Cs2InCl5 (space group P4/mmm); SevenNet-l3i5 (machine-learned potential); lowest zone-center optical phonon frequency (negative if imaginary) 31.16 cm⁻¹
Sn$_{2}$FeBa$_{3}$O$_{9}$ (space group P$\bar{3}$m1, trigonal), +1.6% uniaxial strain along [11-20]; optPBE-vdW; density of electronic states g(E) within roughly 0.4 eV on either side of the Fermi level 0.142 states/eV per atom; spin polarization near the Fermi level 36.61 %; maximum site-projected spin moment 3.196 μB; total energy per atom referenced to zero strain 1.782 meV atom⁻¹; longitudinal stress in uniaxial tension (+) or compression (−) 2.804 GPa
LiSe (space group P63/mmc); MACE-MPA-0 (machine-learned potential); arithmetic mean of the Voigt and Reuss shear moduli 9.20 GPa; E$_{Hill}$ 24.76 GPa; C$_{11}$ 43.13 GPa; C$_{12}$ 31.16 GPa; C$_{13}$ 5.01 GPa; C$_{33}$ 71.92 GPa
UGeSe (space group I4/mmm, tetragonal), +1% uniaxial strain along [001]; HSE06; calculated band gap E$_{g}$ 0.00 eV
ZnCa$_{2}$NSb (space group P2$_{1}$/m, monoclinic); PBEsol; average distance from the Ca site to the atoms in its nearest-neighbour shell 2.516 Å
Ni1 Os2 Pd1 Sn4 Ta4 (space group I-4), under biaxial strain of -1.5% in the (001) plane; r2SCAN+rVV10; electron effective mass 0.62 m_0
Ni$_{4}$Pd$_{4}$Fe (space group C2/m, monoclinic), +2% biaxial strain in the (100) plane, other dimensions held; PBEsol; density of electronic states g(E) within roughly 0.2 eV on either side of the Fermi level 1.204 states/eV per atom; spin polarization near the Fermi level -73.85 %; maximum site-projected spin moment 3.183 μB; total energy per atom referenced to zero strain 14.44 meV atom⁻¹; avg. in-plane stress (+ = tension) 8.587 GPa
BaPb2 (space group Pnma); r2SCAN+SOC; volume 38.4 Å³ per atom